First-principles data

| formula | symmetry | case | theory | remark | result |
|---|---|---|---|---|---|
| Sc5Ga2Te (scandium gallium telluride) | Fmmm | zinc dopant on a gallium site, 1 in 8 | LDA | doubtful: it includes the strain energy of another functional's geometry | substitution energy 0.86 eV |
| T′-La2CuO4 | I4/mmm | - | r²SCAN | - | density of states within about 0.4 eV of the Fermi level 0.143 states/eV per atom |
| TbAgTe2 | P-421m | (100) surface, 6.9 Å film | HSE06 | not the ground state | ionization energy 5.79 eV |
| Na3InCl6 (sodium indium chloride) | R3 | neutral chlorine interstitial, 30-atom cell | PBEsol | - | net spin moment of the cell 1 μB; largest spin moment on one atom 0.239 μB |
| Zr-Nb-Ru compound ZrNbRu2 | Fm-3m | (110) face, 6.7 Å film | PBEsol+DMFT | - | calculated band gap 0.00 eV |
| Pd3CuO6 (palladium copper oxide) | Cmmm | - | PBEsol | - | density of states within about 0.4 eV of the Fermi level 0.345 states/eV per atom |
| L12 TaCo3 | Pm-3m | Cr substituting for Co, 1 in 24 | PET-OMat-S (machine-learned potential) | - | substitution energy 0.99 eV |
| scheelite-type ScVO4 | I41/a | (001) surface, 7.9 Å film | PBEsol+U | - | surface energy 0.64 J/m2 |